Calculated properties

- Al(N(CH3)2) adsorbed on Al/Rh-terminated RhAl(110) precovered with 15.8 Al per nm², cell cross-section 1.01 nm^2: rev-vdW-DF2 (remark: the surface itself rearranges) net Bader charge of the adsorbate -0.33 e, work-function difference between the surface with and without the adsorbate -0.68 eV, highest harmonic vibrational frequency of the adsorbate 2991 cm^-1
- Al(hfac)I adsorbed on Al/Cu-terminated η2-CuAl(001) (axes b < c < a), hfac: hexafluoroacetylacetonate: rev-vdW-DF2 net Bader charge of the adsorbate -1.30 e, work function change upon adsorption at one adsorbate per 1.48 nm² 0.66 eV, highest harmonic vibrational frequency of the adsorbate 3100 cm^-1
- HCO adsorbed on Rh(211) precovered with 1.7 (EtCp) per nm², 1.78 nm² cell: rev-vdW-DF2 net Bader charge of the adsorbate -0.33 e, work-function difference between the surface with and without the adsorbate 0.00 eV, highest harmonic vibrational frequency of the adsorbate 2804 cm^-1
- dmap adsorbed on Ni/Si-terminated NiSi(111) precovered with 13.0 Si per nm², 1.54 nm² cell, dmap: 1-dimethylamino-2-propoxide: rev-vdW-DF2 (remark: the search may have missed a lower arrangement of the layer) net Bader charge of the adsorbate -0.79 e, work-function difference between the surface with and without the adsorbate -1.20 eV, highest harmonic vibrational frequency of the adsorbate 3040 cm^-1
- ZnEt2 adsorbed on bare anatase TiO2(001), 0.78 intact molecules per nm²: r2SCAN+rVV10 (remark: the real surface's reconstruction is left out; the surface is metastable, as it has a lower form; at best metastable, as a reacted form is lower in r2SCAN+rVV10; a bond of the surface opens) net Bader charge of the adsorbate 0.19 e, shift in the local vacuum level above the surface upon adsorption -0.03 eV
- CH3O on the Ir(111) surface at a hexafluoroacetylacetonate precoverage of 1.9 nm⁻², 1.61 nm² cell, hfac: hexafluoroacetylacetonate: rev-vdW-DF2 net Bader charge of the adsorbate -0.34 e, work-function difference between the surface with and without the adsorbate -0.26 eV, highest harmonic vibrational frequency of the adsorbate 3047 cm^-1
- PtF6 adsorbed on Si-terminated PtSi(011) (axes b < a < c) precovered with 3.8 N(CH3)2 per nm², cell cross-section 1.58 nm^2: rev-vdW-DF2 (remark: includes a transfer of charge that depends on the cell, and is probably overstated; an adsorbed state may be short-lived; only a state on top of the layer, and a chemisorbed one may have been missed) net Bader charge of the adsorbate -1.36 e, work-function difference between the surface with and without the adsorbate 2.85 eV, highest harmonic vibrational frequency of the adsorbate 607 cm^-1
- MoH2(EtCp)2 adsorbed on Mo(110) precovered with 1.7 (EtCp) per nm², 1.75 nm² cell: rev-vdW-DF2 (remark: an adsorbate's ring lies on the surface, and has nearly left its metal) net Bader charge of the adsorbate -1.72 e, work-function difference between the surface with and without the adsorbate -0.25 eV, highest harmonic vibrational frequency of the adsorbate 3172 cm^-1
- ring fragment cyclo[C(CH)CCCHCH] adsorbed on the Al-terminated Ni2Al3(10-11) facet: rev-vdW-DF2 net Bader charge of the adsorbate -3.52 e, work function change upon adsorption at one adsorbate per 1.21 nm² 0.09 eV, highest harmonic vibrational frequency of the adsorbate 3101 cm^-1
- adsorbed H atom on IrSi(011) (setting b < a < c) with Si termination and a precoverage of 4.4 PF3 per nm², cell cross-section 1.57 nm^2: rev-vdW-DF2 net Bader charge of the adsorbate -0.12 e, work-function difference between the surface with and without the adsorbate 0.00 eV, highest harmonic vibrational frequency of the adsorbate 1368 cm^-1
- atomic O on Si-terminated Mo3Si(110) with 17.0 O per nm² preadsorbed, cell cross-section 1.35 nm^2: rev-vdW-DF2 (remark: the surface itself rearranges; the layer rearranges into a lower form than its reference; an adsorbed state may be short-lived; the layer has a lower arrangement that the search missed; the search may have missed a lower arrangement of the layer; may include a further rebuilding of the surface) net Bader charge of the adsorbate -1.30 e, work-function difference between the surface with and without the adsorbate 0.02 eV, highest harmonic vibrational frequency of the adsorbate 791 cm^-1
- AlH(CH3) adsorbed on Al-terminated RuAl(100) precovered with 1.9 PF3 per nm², 1.07 nm² cell: rev-vdW-DF2 net Bader charge of the adsorbate 0.37 e, work-function difference between the surface with and without the adsorbate -0.15 eV, highest harmonic vibrational frequency of the adsorbate 3028 cm^-1
- SiMe3Cl adsorbed on InP(100)-(2×2), ending in P dimers with one H each, coverage 0.72 per nm², intact: r2SCAN+rVV10 net Bader charge of the adsorbate -0.02 e, shift in the local vacuum level above the surface upon adsorption -0.55 eV
- CH2 adsorbed on the Si-terminated NbSi2(10-12) surface precovered with 11.7 Si atoms/nm², cell cross-section 1.53 nm^2: rev-vdW-DF2 (remark: the layer has a lower arrangement that the search missed) net Bader charge of the adsorbate -1.25 e, work-function difference between the surface with and without the adsorbate -0.16 eV, highest harmonic vibrational frequency of the adsorbate 3025 cm^-1
- SiHCl3 adsorbed on Si0.5Ge0.5(100), with OH on each dimer's Si and H on its Ge, on alternate sides of the row, coverage 0.82 per nm², intact: r2SCAN+rVV10 (remark: one random arrangement of the alloy; at best metastable, as a reacted form is lower in r2SCAN+rVV10) net Bader charge of the adsorbate 0.00 e, shift in the local vacuum level above the surface upon adsorption 0.21 eV
- hexafluoroacetylacetone (enol) adsorbed on bare hexagonal La2O3(0001), 0.83 intact molecules per nm²: r2SCAN+rVV10 net Bader charge of the adsorbate -0.37 e, shift in the local vacuum level above the surface upon adsorption 0.67 eV
- NH2 adsorbed on Ge(110), with one H on each top Ge atom, coverage 0.74 per nm², intact: r2SCAN+rVV10 (remark: at best metastable, as a reacted form is lower in r2SCAN+rVV10; a bond of the surface opens) net Bader charge of the adsorbate -0.50 e, shift in the local vacuum level above the surface upon adsorption -0.04 eV, adsorbate magnetic moment, Hirshfeld spin analysis, magnitude 0.02 μ_B
- HCOOH on pristine cubic (bixbyite) In2O3(111), 0.56 intact molecules per nm²: r2SCAN+rVV10 (remark: at best metastable, as a reacted form is lower in r2SCAN+rVV10; a bond of the surface opens) net Bader charge of the adsorbate -0.12 e, shift in the local vacuum level above the surface upon adsorption 0.12 eV
- Sn(NMe2)4 adsorbed on hydroxylated wurtzite ZnO(0001), with 5.6 bridging OH per nm², 0.92 intact molecules per nm²: r2SCAN+rVV10 (remark: the slab has an unscreened polarization field; a bond of the surface opens) net Bader charge of the adsorbate 0.05 e, shift in the local vacuum level above the surface upon adsorption 0.73 eV
- RuF5 adsorbed on Ru/Si-terminated CsCl-type RuSi(110) precovered with 3.1 N(CH3)2 per nm², 0.97 nm² cell: rev-vdW-DF2 (remark: an adsorbed state may be short-lived) net Bader charge of the adsorbate -2.23 e, work-function difference between the surface with and without the adsorbate 1.29 eV, highest harmonic vibrational frequency of the adsorbate 551 cm^-1
- Co(CH2CHCH2)(CO)3 adsorbed on Si-terminated CoSi2(111) precovered with 6.1 I per nm², 1.49 nm² cell: rev-vdW-DF2 (remark: the search may have missed a lower arrangement of the layer) net Bader charge of the adsorbate -0.03 e, work-function difference between the surface with and without the adsorbate 0.11 eV, highest harmonic vibrational frequency of the adsorbate 3128 cm^-1
- Ni(CH2CHCH2)2 adsorbed on Si-terminated NiSi2(111) precovered with 7.8 Cl per nm², cell cross-section 1.15 nm^2: rev-vdW-DF2 (remark: it may split as it lands) net Bader charge of the adsorbate 0.28 e, work-function difference between the surface with and without the adsorbate -0.87 eV, highest harmonic vibrational frequency of the adsorbate 3117 cm^-1
- AlMeCl2 adsorbed on Si(111), with one H on each top Si atom, 0.87 intact molecules per nm²: r2SCAN+rVV10 net Bader charge of the adsorbate 0.00 e, shift in the local vacuum level above the surface upon adsorption 0.54 eV
- OH adsorbed on Ni-terminated δ-Ni2Si(100) (axes b < a < c) precovered with 15.3 Si per nm², cell cross-section 1.05 nm^2: rev-vdW-DF2 net Bader charge of the adsorbate -0.82 e, work-function difference between the surface with and without the adsorbate -0.16 eV, highest harmonic vibrational frequency of the adsorbate 3681 cm^-1